Computed values

| crystal | symmetry | method | formation energy [eV/atom] | lab value |
|---|---|---|---|---|
| calcite-type ferric borate | - | r2SCAN+U | -2.19 | - |
| Mn₂BeAl | Fm3̄m | DFT-r2SCAN | -0.14 | - |
| BaFe₂P₂ | I4/mmm | DFT-r2SCAN | -0.81 | - |
| CsSrAs | P4/nmm | DFT-r2SCAN | -1.01 | - |
| Be₃Co₂S₅ | I4̄m2 | DFT-r2SCAN | -0.91 | - |
| LaMnSiF | P4/mmm | DFT-r2SCAN | -1.90 | - |
| cubic potassium manganese trichloride | - | r2SCAN+U | -1.89 | KMnCl3 (phase not stated): formation enthalpy = -223.4 kcal/mol, or -1.938 eV/atom (298 K, solution calorimetry) |
| BaLaO(BO3) | P-421m | DFT-r2SCAN | -3.17 | - |
| ordered Sr₀.₅Ca₀.₅O₂H₂ | I4₁/a | DFT-r2SCAN | -1.88 | - |
| Y2Mn2GeSi | P4mm | DFT-r2SCAN | -0.69 | - |
| MnFe₄Co₅ | P4/m | DFT-r2SCAN | -0.23 | - |
| RbCaAs | P4/nmm | DFT-r2SCAN | -1.04 | - |
| CdI2-type cobalt dibromide | - | DFT-r2SCAN | -0.64 | formation enthalpy = -220.9 kJ/mol (C6, 298 K) |
| iron trifluoride | P6₃22 | r2SCAN+U | -2.62 | FeF3 (R-3c): formation enthalpy = -1042.3 kJ/mol (298 K) |
| Mn7NiSn | P3m1 | DFT-r2SCAN | -0.05 | - |
| MnFe₆PtN₂ | P4/mmm | DFT-r2SCAN | -0.21 | - |